Simulation summary

Q: What does DD-PBE0 on HSE06 geometries give for a Zn_Ga center in β-Ga2O3 in C2/m, No. 12 (charge +1, spin 1, on the Ga site with 4 O at a mean 1.84 Å, about Cs symmetry, nucleus: Ga with 4 O at 1.82 to 1.87 Å, 3.22 Å from the atom with the most spin, mean of 2 alike) (remark: the isotropic part lacks core polarization)?
A: The isotropic hyperfine parameter a(⁶⁹Ga) is -13.3 MHz and the axial hyperfine coupling constant b of ⁶⁹Ga (with A∥ = a + 2b) is 0.27 MHz.

Q: What does DD-PBE0 on HSE06 geometries give for the (V_N–H_i) defect complex in GaN (charge +1, spin 1/2, about Cs symmetry, nucleus: Ga with 4 N at 1.94 to 1.95 Å, 3.12 Å from the atom with the most spin, mean of 2 alike) (remark: this charge is never the stable one; the isotropic part lacks core polarization)?
A: The isotropic hyperfine parameter a(⁶⁹Ga) is 51.6 MHz and the axial hyperfine coupling constant b of ⁶⁹Ga (with A∥ = a + 2b) is 2.86 MHz.

Task: estimate the PBEsol on HSE06 geometries result for an As_i center in GaAs (charge 0, spin 1/2, about Cs symmetry, nucleus: Ga with 5 As at 2.44 to 2.72 Å, 2.72 Å from the atom with the most spin, mean of 2 alike) (remark: the isotropic part lacks core polarization).
Answer: isotropic hyperfine parameter a(⁶⁹Ga) -36.7 MHz and axial hyperfine coupling constant b of ⁶⁹Ga (with A∥ = a + 2b) -1.94 MHz

Task: estimate the HSE result for the (W_In–V_Ga) defect complex in InGaZnO4 in P2/m, No. 10 (Ga and Zn ordered in rows, charge +2, spin 1, on the In site with 6 O at a mean 2.19 Å, about C1 symmetry, nucleus: Ga with 5 O at 1.86 to 2.17 Å, 4.01 Å from the atom with the most spin) (remark: the isotropic part lacks core polarization).
Answer: isotropic hyperfine parameter a(⁶⁹Ga) -46.5 MHz and axial hyperfine coupling constant b of ⁶⁹Ga (with A∥ = a + 2b) -0.49 MHz

Q: What does PBEsol on HSE06 geometries give for a Ga_i center in GaP (charge +2, spin 1/2, about Td symmetry, nucleus: Ga with 4 P at 2.34 to 2.45 Å, 4.86 Å from the atom with the most spin, mean of 4 alike) (remark: the isotropic part lacks core polarization)?
A: The isotropic hyperfine parameter a(⁶⁹Ga) is 164 MHz and the axial hyperfine coupling constant b of ⁶⁹Ga (with A∥ = a + 2b) is 15.5 MHz.

Q: What does r2SCAN on HSE06 geometries give for Ga on Si's site next to interstitial Fe in diamond cubic Si in Fd-3m (charge 0, spin 3/2, about C3v symmetry, nucleus: Ga with 4 Si at 2.33 to 2.44 Å and 1 Fe at 2.49 Å, part of the defect, 2.49 Å from the atom with the most spin) (remark: the isotropic part lacks core polarization; in a test radical the isotropic part was over 25% off the all-electron value)?
A: The isotropic hyperfine parameter a(⁶⁹Ga) is -11.6 MHz and the axial hyperfine coupling constant b of ⁶⁹Ga (with A∥ = a + 2b) is -4.35 MHz.